First-principles data

crystal, space group, case, method, remark, result
NaLi₂MoF₆, R3̄, -1.5% [0001] uniaxial strain, PBEsol+DMFT, -, largest long-lived d-shell local moment in the paramagnetic state 2.875 Bohr magnetons; largest instantaneous d-electron local moment 2.967 Bohr magnetons
HfTiLi, P4/nmm, -, PBEsol+DMFT, -, largest long-lived d-shell local moment in the paramagnetic state 0.199 Bohr magnetons; largest instantaneous d-electron local moment 1.648 Bohr magnetons; mass enhancement factor 1.105
CrMn2Pd, Fm-3m, -, PBEsol+DMFT, -, largest long-lived d-shell local moment in the paramagnetic state 4.280 Bohr magnetons; largest instantaneous d-electron local moment 4.377 Bohr magnetons
CdTiO₃ (cadmium titanium oxide), R3c, -, PBEsol+DMFT, -, largest long-lived d-shell local moment in the paramagnetic state 0.055 Bohr magnetons; largest instantaneous d-electron local moment 1.175 Bohr magnetons
MnAu₂Ga, Fm3̄m, -, PBEsol+DMFT, -, largest long-lived d-shell local moment in the paramagnetic state 3.800 Bohr magnetons; largest instantaneous d-electron local moment 3.894 Bohr magnetons
LaBiFeAlO₆, R3, -, PBEsol+DMFT, not the ground state, largest long-lived d-shell local moment in the paramagnetic state 4.699 Bohr magnetons; largest instantaneous d-electron local moment 4.726 Bohr magnetons
ZrRu₂Si, Fm3̄m, -1% [001] uniaxial strain, PBEsol+DMFT, -, largest long-lived d-shell local moment in the paramagnetic state 0.049 Bohr magnetons; largest instantaneous d-electron local moment 1.435 Bohr magnetons
ZrPdAl, P6₃/mmc, in the ZrNiAl lattice, PBEsol+DMFT, -, largest long-lived d-shell local moment in the paramagnetic state 0.000 Bohr magnetons; largest instantaneous d-electron local moment 0.853 Bohr magnetons; mass enhancement factor 1.009